Computed values

WMo in Cmmm, dilute solid solution of rhodium
functional: r²SCAN
solution energy of Rh relative to its pure element: 0.75 eV
ΔH_sol(Rh) at saturation: 1.15 eV
Rh-induced volume change per dopant atom: -1.6 Å³
solute–vacancy binding energy of rhodium: 0.50 eV